Simulation summary

Calculations on In<sub>3</sub>NbO<sub>4</sub> (Imm2) with DFT-PBEsol yield a directionally averaged hole effective mass (harmonic mean) of 0.676 m_0, a Hill-averaged shear modulus G<sub>H</sub> of 15.06 GPa, a polycrystalline Young's modulus (Hill) of 37.86 GPa, a Voigt-Reuss-Hill Poisson ratio ν<sub>VRH</sub> of 0.257 and an aggregate compressional wave velocity V<sub>P</sub> of 2.863 km s⁻¹.